Formula & Case & Functional & Magnetic moment within the SiCl's atomic spheres (at 9.75 fs) [μB] & Magnetic moment within the SiCl's atomic spheres (at 20.26 fs) [μB] & Magnetic moment within the SiCl's atomic spheres (at 33.87 fs) [μB] & Magnetic moment within the SiCl's atomic spheres (at 49.2 fs) [μB] & Magnetic moment within the SiCl's atomic spheres (at 66.8 fs) [μB] & Magnetic moment within the SiCl's atomic spheres (at 91 fs) [μB] \\
\hline
initially bare Si(100), with buckled dimers (p(2×2)), then modified (added HCl: 1.7 per nm²) & recoil ejection of SiCl from the surface, kick along the outward normal to the group SiCl as a whole, which has 3 Si-Si bonds to the surface and whose Si lies 1.94 Å below the highest atom, 1.18 nm² cell at 0 K, one trajectory after a recoil of 9.443 eV & r2SCAN molecular dynamics & 0.00 & 0.00 & 0.00 & 0.00 & 0.00 & 0.00 \\